Calculated properties

bixbyite In2O3 (space group Ia-3), interstitial As, charge +3; DFT-r2SCAN (remark: rough, as an atom is too loosely held to be harmonic); stretching force constant between arsenic and each of its 3 nearest oxygen atoms 14.1 eV/Å²; radial spring constant between arsenic and the 4th to 6th closest oxygen atoms 0.1 eV/Å²